Calculated properties

Within transition-state theory on rev-vdW-DF2//r2SCAN+rVV10, the reaction CH3* + H* → CH4(g) (recombinative desorption) at two neighbouring rebonded atoms at a step's foot (Si-CH3 and Si-H) on otherwise clean Si(001)-(2×1) with rebonded SB step edges (4.73 nm² cell) (remark: r2SCAN+rVV10 missed its lab check on barriers; a structure isn't fully relaxed; its electronic state is in doubt; the steps were kept buckled, though a level form with spins is lower in some methods) is found to have a log10 of the rate constant of crossing the barrier in s⁻¹ (400 °C) of -7.3, a log10 of the rate constant of crossing the barrier in s⁻¹ (600 °C) of -2.6, a log10 of the rate constant of crossing the barrier in s⁻¹ (800 °C) of 0.4 and a log10 of the rate constant of crossing the barrier in s⁻¹ (1000 °C) of 2.5. Within transition-state theory on ωB97M-V//r2SCAN+rVV10, the reaction H* + H* → H2(g) (recombinative desorption) at the two atoms of one dimer (Si-H and Ge-H) on H-covered Si(001)-2×1 (2.36 nm² cell) (remark: r2SCAN+rVV10 missed its lab check on barriers; a higher saddle may lie on the way; other bonds change too; the surface rearranged as it relaxed) is found to have a log10 of the rate constant of crossing the barrier in s⁻¹ (400 °C) of -5.0, a log10 of the rate constant of crossing the barrier in s⁻¹ (600 °C) of -0.8, a log10 of the rate constant of crossing the barrier in s⁻¹ (800 °C) of 1.9 and a log10 of the rate constant of crossing the barrier in s⁻¹ (1000 °C) of 3.7. The ligand transfer F* + BBr3 → Br* + BFBr2, which hands Br to a top Al atom (originally bonded to 5 F) on α-AlF3(01-12), five-coordinated site (1.92 nm² cell) was studied in transition-state theory on ωB97M-V//r2SCAN+rVV10 (remark: r2SCAN+rVV10 missed its lab check on barriers; a lower path may exist; the products lie above the transition state), where its log10 of the rate constant of crossing the barrier in s⁻¹ (from the adsorbed state, 150 °C) equals 7.0, its log10 of the rate constant of crossing the barrier in s⁻¹ (from the adsorbed state, 250 °C) equals 8.2 and its log10 of the rate constant of crossing the barrier in s⁻¹ (from the adsorbed state, 350 °C) equals 9.0. Within transition-state theory on ωB97M-V//r2SCAN+rVV10, the reaction O-HfCl3* + H2O → O-HfCl2(OH)* + HCl (co-reactant's ligand exchange; following O-H* + HfCl4 → O-HfCl3* + HCl; the grafted Hf is bonded to two O and one OH of the surface) on amorphous Ta2O5 with 4.7 OH/nm² (1.27 nm² cell) (remark: r2SCAN+rVV10 missed its lab check on barriers; a lower path may exist; one patch of a glass that a learned potential made; other bonds change too; the barrier may be largely the molecule's release from another site; the products lie above the transition state) is found to have a log10 of the rate constant of crossing the barrier in s⁻¹ (from the adsorbed state, 400 °C) of 6.3. Within transition-state theory on HSE06-D3(BJ)//r2SCAN+rVV10, the etch step (*N)2(*NH)Zr(NH2) + HCl(g) → (*N)2(*NH)ZrCl + NH3(g) (HCl replacing NH2; Zr in place of the reacting Si atom; the site also has a dative bond to *NH) on β-Si3N4(0001) with surface group densities of 6.0 nm⁻² for NH2 and 6.0 nm⁻² for NH (1.50 nm² cell) (remark: r2SCAN+rVV10 missed its lab check on barriers; a barrierless path may exist; a higher saddle may lie on the way; the products lie above the transition state; the saddle covers only a later part of the step; the saddle may be that of another motion) is found to have a log10 of the rate constant of crossing the barrier in s⁻¹ (from the start of the path, 25 °C) of 7.5, a log10 of the rate constant of crossing the barrier in s⁻¹ (from the start of the path, 250 °C) of 9.8 and a log10 of the rate constant of crossing the barrier in s⁻¹ (from the start of the path, 600 °C) of 11.1. The reaction O-H* + O-MoO2Cl* → (O)2MoO2* + HCl (later ligand exchange; following O-H* + MoO2Cl2 → O-MoO2Cl* + HCl; the grafted Mo is bonded to two O of the surface) on hydroxylated monoclinic HfO2(-111) with 2.3×10¹⁴ cm⁻² terminal and 2.3×10¹⁴ cm⁻² bridging OH groups (1.31 nm² cell) was studied in transition-state theory on r2SCAN+rVV10 (remark: this method missed its lab check on barriers; a higher saddle may lie on the way; a lower path may exist; the saddle may be that of another motion), where its log10 of the rate constant of crossing the barrier in s⁻¹ (100 °C) equals -27.2, its log10 of the rate constant of crossing the barrier in s⁻¹ (200 °C) equals -18.5, its log10 of the rate constant of crossing the barrier in s⁻¹ (300 °C) equals -12.9 and its log10 of the rate constant of crossing the barrier in s⁻¹ (400 °C) equals -8.9. Within transition-state theory on HSE06-D3(BJ)//r2SCAN+rVV10, the reaction Cl* + H* → HCl(g) (recombinative desorption) at neighbouring atoms of two dimers in one row (Ge-Cl and Ge-H) on otherwise H-covered Ge(001)-2×1, strained by −3.0% in its plane (2.41 nm² cell) (remark: r2SCAN+rVV10 missed its lab check on barriers; a lower path may exist; the products lie above the transition state; the saddle may be that of another motion) is found to have a log10 of the rate constant of crossing the barrier in s⁻¹ (300 °C) of -3.2, a log10 of the rate constant of crossing the barrier in s⁻¹ (400 °C) of -0.6 and a log10 of the rate constant of crossing the barrier in s⁻¹ (500 °C) of 1.4. Within transition-state theory on ωB97M-V//r2SCAN+rVV10, the reaction O-Si(nPr)Cl2* + H2O → O-Si(nPr)Cl(OH)* + HCl (co-reactant's ligand exchange; following O-H* + Si(nPr)Cl3 → O-Si(nPr)Cl2* + HCl; the grafted Si is bonded to one O of the surface) on hydroxylated α-cristobalite SiO2(101) with 4.9 single silanols per nm² (1.63 nm² cell) (remark: r2SCAN+rVV10 missed its lab check on barriers) is found to have a log10 of the rate constant of crossing the barrier in s⁻¹ (from the adsorbed state, 300 °C) of 6.3 and a log10 of the rate constant of crossing the barrier in s⁻¹ (from the adsorbed state, 400 °C) of 7.1. Within transition-state theory on RPBE//r2SCAN+rVV10, the reaction Sn (second layer) + Si (top layer) → Sn (top layer) + Si (second layer) (direct exchange between the top two layers; the two bonded atoms swap places directly, with no adatom or vacancy to help) on clean strained-Si (001) surface (2×1, −3.0% in-plane strain) (2.22 nm² cell) (remark: not checked against measurements) is found to have a log10 of the rate constant of crossing the barrier in s⁻¹ (400 °C) of 6.4, a log10 of the rate constant of crossing the barrier in s⁻¹ (600 °C) of 8.0, a log10 of the rate constant of crossing the barrier in s⁻¹ (800 °C) of 8.9 and a log10 of the rate constant of crossing the barrier in s⁻¹ (1000 °C) of 9.6. Within transition-state theory on RPBE//r2SCAN+rVV10, the reaction Et* + H* → C2H6 (ligand's removal by adsorbed hydrogen; following C2H6 → Et* + H*) on Rh(111) surface, no adsorbates or surface termination groups (0.99 nm² cell) (remark: not checked against measurements; its electronic state is in doubt; r2SCAN+rVV10's magnetism here may be an artefact) is found to have a log10 of the rate constant of crossing the barrier in s⁻¹ (100 °C) of 8.8, a log10 of the rate constant of crossing the barrier in s⁻¹ (200 °C) of 9.9, a log10 of the rate constant of crossing the barrier in s⁻¹ (300 °C) of 10.6 and a log10 of the rate constant of crossing the barrier in s⁻¹ (400 °C) of 11.1. Within transition-state theory on RPBE//r2SCAN+rVV10, the etch step *Al + *OH + HF(g) + NH3(g) → *Al-F + H2O(g) + NH3(g) (HF turning OH into H2O, with NH3 as the proton's relay) on amorphous Al2O3 with 7.2 OH per nm² (1.11 nm² cell) (remark: not checked against measurements; a barrierless path may exist; one patch of a glass that a learned potential made; the products lie above the transition state; the surface is metastable, as it has a lower form) is found to have a log10 of the rate constant of crossing the barrier in s⁻¹ (from the adsorbed state, 25 °C) of 9.4, a log10 of the rate constant of crossing the barrier in s⁻¹ (from the adsorbed state, 250 °C) of 10.7 and a log10 of the rate constant of crossing the barrier in s⁻¹ (from the adsorbed state, 600 °C) of 11.5. Within transition-state theory on rev-vdW-DF2//r2SCAN+rVV10, the reaction NH2* + H* → NH* + H2(g) (elimination from an adsorbed fragment; the group's H leaves with the other site's H) at two neighbouring top atoms (In-NH2 and In-H) on H-passivated InN(0001), except at the reaction site (H on three top atoms in four, 1.30 nm² cell) (remark: not checked against measurements; the surface rearranged as it relaxed) is found to have a log10 of the rate constant of crossing the barrier in s⁻¹ (400 °C) of 1.3, a log10 of the rate constant of crossing the barrier in s⁻¹ (550 °C) of 3.5 and a log10 of the rate constant of crossing the barrier in s⁻¹ (700 °C) of 5.0. Within transition-state theory on r2SCAN+rVV10, the reaction N2H4 → NH2* + NH2* (dissociative adsorption) on bare Mo(110) (1.12 nm² cell) (remark: this method missed its lab check on barriers) is found to have a log10 of the rate constant of crossing the barrier in s⁻¹ (from the adsorbed state, 100 °C) of 9.3, a log10 of the rate constant of crossing the barrier in s⁻¹ (from the adsorbed state, 200 °C) of 10.2, a log10 of the rate constant of crossing the barrier in s⁻¹ (from the adsorbed state, 300 °C) of 10.8 and a log10 of the rate constant of crossing the barrier in s⁻¹ (from the adsorbed state, 400 °C) of 11.2. The reaction O-H* + O-Hf(NMe2)3* → (O)2Hf(NMe2)2* + HNMe2 (later ligand exchange; following O-H* + Hf(NMe2)4 → O-Hf(NMe2)3* + HNMe2; the grafted Hf is bonded to one O and two OH of the surface) on hydroxylated hexagonal-phase La2O3 (0001) (OH coverage = 10.0 nm⁻²) (1.20 nm² cell) was studied in transition-state theory on HSE06-D3(BJ)//r2SCAN+rVV10 (remark: r2SCAN+rVV10 missed its lab check on barriers), where its log10 of the rate constant of crossing the barrier in s⁻¹ (100 °C) equals 10.6, its log10 of the rate constant of crossing the barrier in s⁻¹ (200 °C) equals 11.1, its log10 of the rate constant of crossing the barrier in s⁻¹ (300 °C) equals 11.4 and its log10 of the rate constant of crossing the barrier in s⁻¹ (400 °C) equals 11.6. Within transition-state theory on HSE06-D3(BJ)//r2SCAN+rVV10, the reaction NH2* → NH* + H* (decomposition of an adsorbed fragment; the group's H moves to a surface N atom that is three or more bonds from its site, and its N atom bonds to a surface Ga atom that is two bonds from its site) at two bonded surface atoms (Ga-NH2 and N-H) on GaN (10-10) surface, otherwise clean (1.32 nm² cell) (remark: r2SCAN+rVV10 missed its lab check on barriers) is found to have a log10 of the rate constant of crossing the barrier in s⁻¹ (from an intermediate, 700 °C) of 5.5, a log10 of the rate constant of crossing the barrier in s⁻¹ (from an intermediate, 900 °C) of 6.7 and a log10 of the rate constant of crossing the barrier in s⁻¹ (from an intermediate, 1100 °C) of 7.6. Within transition-state theory on rev-vdW-DF2//r2SCAN+rVV10, the reaction SiH2Cl2(g) → SiHCl2* + H* (dissociative adsorption; SiHCl2 goes to the P atom and H to the Si atom) at the two atoms of one dimer (bare Si and bare P) on clean Si(001)-2×1 (2.36 nm² cell) (remark: r2SCAN+rVV10 missed its lab check on barriers; a lower path may exist) is found to have a log10 of the rate constant of crossing the barrier in s⁻¹ (from the adsorbed state, 800 °C) of 9.0 and a log10 of the rate constant of crossing the barrier in s⁻¹ (from the adsorbed state, 1000 °C) of 9.4. The reaction O-SiH2(NEt2)* + H2O → O-SiH2(OH)* + HNEt2 (co-reactant's ligand exchange; following O-H* + SiH2(NEt2)2 → O-SiH2(NEt2)* + HNEt2; the grafted Si is bonded to one O of the surface) on amorphous InGaZnO4 with 6.9 OH/nm² (1.16 nm² cell) was studied in transition-state theory on rev-vdW-DF2//r2SCAN+rVV10 (remark: r2SCAN+rVV10 missed its lab check on barriers; a lower path may exist; one patch of a glass that a learned potential made), where its log10 of the rate constant of crossing the barrier in s⁻¹ (from the adsorbed state, 300 °C) equals 5.4 and its log10 of the rate constant of crossing the barrier in s⁻¹ (from the adsorbed state, 400 °C) equals 6.3. The reaction O-H* + Hf(NMe2)4 → O-Hf(NMe2)3* + HNMe2 (first ligand exchange) on hydroxylated In2O3 (bixbyite) (111), 3.4 bridging OH/nm^2 (1.78 nm² cell) was studied in transition-state theory on r2SCAN+rVV10 (remark: this method missed its lab check on barriers; a barrierless path may exist; a lower path may exist; the products lie above the transition state), where its log10 of the rate constant of crossing the barrier in s⁻¹ (from the adsorbed state, 100 °C) equals 11.9 and its log10 of the rate constant of crossing the barrier in s⁻¹ (from the adsorbed state, 200 °C) equals 12.1. Within transition-state theory on HSE06-D3(BJ)//r2SCAN+rVV10, the reaction H* + H* → H2(g) (recombinative desorption) at neighbouring atoms of two dimers in one row (Si-H and Si-H) on H-terminated Si(001)-(2×1) with a single Sb atom as the dimer partner of the first atom (no H on Sb, 2.36 nm² cell) (remark: r2SCAN+rVV10 missed its lab check on barriers) is found to have a log10 of the rate constant of crossing the barrier in s⁻¹ (400 °C) of -3.0, a log10 of the rate constant of crossing the barrier in s⁻¹ (600 °C) of 0.9, a log10 of the rate constant of crossing the barrier in s⁻¹ (800 °C) of 3.4 and a log10 of the rate constant of crossing the barrier in s⁻¹ (1000 °C) of 5.1. The reaction In (adatom) + Ga (top layer) → In (top layer) + Ga (adatom) (an adatom's exchange into the top layer) on clean GaAs (110) (1.35 nm² cell) was studied in transition-state theory on RPBE//r2SCAN+rVV10 (remark: not checked against measurements), where its log10 of the rate constant of crossing the barrier in s⁻¹ (400 °C) equals 2.2, its log10 of the rate constant of crossing the barrier in s⁻¹ (550 °C) equals 4.2 and its log10 of the rate constant of crossing the barrier in s⁻¹ (700 °C) equals 5.5. Within transition-state theory on RPBE//r2SCAN+rVV10, the reaction O-H* + HfCl4 → O-HfCl3* + HCl (first ligand exchange) on hydroxylated rutile SnO2(110), with 4.7 terminal OH and 4.7 bridging OH per nm² (1.29 nm² cell) (remark: r2SCAN+rVV10 missed its lab check on barriers; a higher saddle may lie on the way; a more strongly bound state lies off this path; sensitive to the slab's thickness; the products lie above the transition state) is found to have a log10 of the rate constant of crossing the barrier in s⁻¹ (from the adsorbed state, 100 °C) of 4.9. The etch step *CuBr + *Br → CuBr2(g) (the Cu is an adatom, and takes Br from the terrace) on Cu(111) bearing 1.1 terrace Br per nm² (0.88 nm² cell) was studied in transition-state theory on r2SCAN+rVV10 (remark: not checked against measurements; a higher saddle may lie on the way; the products lie above the transition state), where its log10 of the rate constant of crossing the barrier in s⁻¹ (25 °C) equals 10.6, its log10 of the rate constant of crossing the barrier in s⁻¹ (250 °C) equals 11.4 and its log10 of the rate constant of crossing the barrier in s⁻¹ (600 °C) equals 11.8. Within transition-state theory on HSE06-D3(BJ)//r2SCAN+rVV10 with a ωB97M-V cluster correction, the reaction C-H* + MoO2Cl2 → C-MoO2Cl* + HCl (ligand exchange on a hydrogen-ended surface) on diamond(111), with one H on each top C atom (0.88 nm² cell) (remark: not checked against measurements; its electronic state is in doubt) is found to have a log10 of the rate constant of crossing the barrier in s⁻¹ (from the adsorbed state, 100 °C) of -36.9, a log10 of the rate constant of crossing the barrier in s⁻¹ (from the adsorbed state, 200 °C) of -26.4, a log10 of the rate constant of crossing the barrier in s⁻¹ (from the adsorbed state, 300 °C) of -19.5 and a log10 of the rate constant of crossing the barrier in s⁻¹ (from the adsorbed state, 400 °C) of -14.7. The reaction Al (second layer) + Si (top layer) → Al (top layer) + Si (second layer) (direct exchange between the top two layers; the two bonded atoms swap places directly, with no adatom or vacancy to help) on bare silicon (001) wafer surface, 2×1 reconstructed (2.36 nm² cell) was studied in transition-state theory on HSE06-D3(BJ)//r2SCAN+rVV10 (remark: not checked against measurements; its electronic state is in doubt), where its log10 of the rate constant of crossing the barrier in s⁻¹ (400 °C) equals 1.4, its log10 of the rate constant of crossing the barrier in s⁻¹ (600 °C) equals 4.3, its log10 of the rate constant of crossing the barrier in s⁻¹ (800 °C) equals 6.0 and its log10 of the rate constant of crossing the barrier in s⁻¹ (1000 °C) equals 7.2.